Calculated properties

| crystal | symmetry | system | functional | refractive index |
|---|---|---|---|---|
| cuprous azide | I4_1/a, no. 88 | on the r2SCAN structure | r2SCAN with independent particles and G0W0's gap, at long wavelengths | 2.28 |